Calculated properties

PtAgCu (space group I4mm) / LDA / computed bandgap 0.00 eV
ZnMgGe2As4 (space group I-4, tetragonal), fixed MgZnSi2As4 cell / PBEsol / computed bandgap 0.51 eV
HRhSe2 (space group Pmn21) / mTASK / computed bandgap 0.35 eV
zinc-blende CdTe (space group F-43m) / optB88-vdW / computed bandgap 0.47 eV; vs experiment: band gap = 1.44 eV (298 K)
BeZn2CdTe4 (beryllium zinc cadmium telluride) (space group P-42m, tetragonal) / HSEsol / computed bandgap 2.17 eV
CuAgB2S4 (space group I-4), +2.4% biaxial strain in the (100) plane / r²SCAN+D4 / computed bandgap 2.21 eV
Cd4BeSSe4 (space group R3m, rhombohedral) / LDA+U / computed bandgap 0.60 eV
MgCd2Zn2O5 (space group Imm2) / r²SCAN / computed bandgap 0.81 eV
Co-Au-Cu compound CoAuCu (space group P3m1, trigonal) / r²SCAN+rVV10 / computed bandgap 0.00 eV
Co2NiGe2 (cobalt nickel germanide) (space group R3m, rhombohedral) / PBEsol / computed bandgap 0.00 eV
CaAgGa2Si (calcium silver gallium silicide) (space group Imm2, orthorhombic) / HSE12+SOC / computed bandgap 0.00 eV
PtPbF6 (platinum lead fluoride) (space group R-3, rhombohedral), fixed PdPbF6 cell / r²SCAN / computed bandgap 2.62 eV
TaNb2W2Mo (space group Cmmm) / r²SCAN+SOC / computed bandgap 0.00 eV
PbHgCu2S2Te2 (space group Fmm2, orthorhombic) / LDA / computed bandgap 0.00 eV
Sr-Y compound Sr2Y (space group R-3m, rhombohedral) / HSE06 / computed bandgap 0.00 eV
Sr2HfPtO6 (space group C2/m) / RS-DDH / computed bandgap 3.73 eV
Ba-Mg-In compound Ba2MgIn3 (space group Cm, monoclinic), -1.5% (001) biaxial strain / HSE06 / computed bandgap 0.00 eV
InGa2AlP2N2 (space group Pmm2) / HSE06 / computed bandgap 0.00 eV
β-Li3Sb, shear strain of +1.2% between the [110] and [001] directions / HSE06 / computed bandgap 1.17 eV; vs experiment: unstrained Li3Sb (β, Fm-3m): band gap = 1.25 eV
glaserite-type V2YK3O8, fixed K3ScV2O8 cell / DSH / computed bandgap 7.22 eV
SrAg6F8 (strontium silver fluoride) (space group R-3, rhombohedral) / HSE06 / computed bandgap 2.30 eV
Tl3VSe4 (thallium vanadium selenide) (space group I-43m, cubic) / HISS / computed bandgap 2.66 eV
SrPd2Pt2Ag (space group Imm2) / r²SCAN / computed bandgap 0.00 eV
RuSr2BO6 (space group Fm-3m, cubic) / SCAN+rVV10 (remark: not the ground state) / computed bandgap 0.23 eV
CsCl-type FeSi, +3% (001) biaxial strain, out-of-plane dimension fixed / r²SCAN / computed bandgap 0.00 eV; vs experiment: FeSi (cubic): band gap = 0.06 eV (approximate, at or below 100 K; gap disappears on warming)
Zn4HgSSe4 (space group R3m, rhombohedral) / TASK / computed bandgap 1.42 eV
BaMg2Se3 (barium magnesium selenide) (space group Immm, orthorhombic) / rMS-RPBEl / computed bandgap 2.09 eV
ZnSnAsSb (space group R3m) / optB88-vdW / computed bandgap 0.00 eV
SeOF2 (space group Pca21), at 8 GPa / HSE06+D3(BJ) / computed bandgap 4.85 eV
In2GaAl2N5 (indium gallium aluminum nitride) (space group I-4m2, tetragonal) / HISS / computed bandgap 2.92 eV
SiTe2 (space group I-42d, tetragonal) / HSE06 / computed bandgap 1.75 eV
Mo3S5Se (space group Cm) / HSE06 / computed bandgap 0.00 eV